The (0 0 1) surface of ZrGa₂ (I4₁/amd) was studied in r²SCAN, where its specific surface energy equals 1.2 J m-2.
Sc₂CBr₂ (R3̄m) was studied in optB86b-vdW, where its exfoliation energy (E_exf) equals 20.1 meV/Å^2.
B2 NiAl (Pm3̄m) was studied in r²SCAN, where its net magnetic moment μ equals 0.0 Bohr magnetons per atom.
Within HSE06, AcCuSe₂ (Cmc2₁) is found to have a computed E_gap of 1.0 eV.
The (0 0 1) surface of TlPb₂BrCl₆ (P2₁/m) was studied in band alignment in G0W0 (on r2SCAN's bands), where its G0W0 ionization potential equals 8.98 eV and its electron affinity χ of the lowest-energy surface from G_0W_0 equals 5.62 eV.
GaAs, doped with 10^18.05 cm⁻³ Zn, grown at 700 °C with anion share 0.9 was studied in VASP (PBEsol with hybrid band edges), where its decimal logarithm of the hole number density per cubic centimetre equals 17.98, its log10 dopant solubility [cm^-3] equals 19.87 and its dopant chemical potential relative to saturation equals -0.720 eV.
Within r2SCAN+rVV10, CuTe₂Br (P2₁/c) is found to have a formation enthalpy of -0.2 eV/atom.
Within HSE with spin-orbit coupling, exact exchange interpolated by composition, Ga3InAs3P at +2% strain is found to have a lower of the Γ–X and Γ–L valley separations of 0.468 eV.
Within r²SCAN, Th2Zn3Sb3N2 (Imm2) is found to have a mass per unit volume of 7.69 g/cc, a formation energy with respect to competing phases of 52 meV per atom, an energy of cohesion of 4.26 eV/atom and a total DOS at the Fermi energy of 0.18 per eV per atom.
spinel ZnGa₂O₄ was studied in r²SCAN, where its mass per unit volume equals 6.18 g/cc, its formation energy with respect to competing phases equals -54 meV per atom and its energy of cohesion equals 4.66 eV/atom. In experiments on it, the density is 6.1544 g/cm³.
Within r²SCAN, the (100) surface of γ-Ga (Cmcm) is found to have a specific surface energy of 0.6 J m-2. In the lab, Ga (Cmce) shows a mean surface energy of 0.77 J/m² (293 K).
Within VASP (PBE, half hole), the H–Si(μ-S)Si–Br surface dimer (strain ε = −2%) is found to have a Si(2p) core-electron binding energy shift at the right atom of 1.33 eV.
Within VASP (PBEsol), strained GaP:Be with N_Be = 2×10¹³ cm⁻³ and ε = +0.55% is found to have an E_B of 43.5 meV, a r_rms of 2.57 nm and a dopant freeze-out temperature of 53.2 K.
Within r2SCAN+rVV10, AuPbGe (P6₃mc) is found to have a computed E_gap of 0.0 eV.
Within BEEF-vdW, NaCuO₂ (Cmcm) is found to have a net magnetic moment μ of 0.0 Bohr magnetons per atom.
Within HSE06 with PBE spin-orbit shift and PBE potential alignment, the cation-first AlGaAs₂/GaAs interface with GaAs under −0.5% strain (remark: positive if it keeps its carrier in the second material) is found to have a valence-band discontinuity ΔE_V of 0.282 eV and a conduction band discontinuity of 0.185 eV.